{"formula": "Cd2HgC3N6", "sg": "C2/m", "xc": "r²SCAN", "CBM effective mass [m_e]": 0.85}
{"formula": "stannite CZGeSe", "case": "In_Zn, 1 in 4", "xc": "r²SCAN+SOC", "ΔE_sub [eV]": 0.80}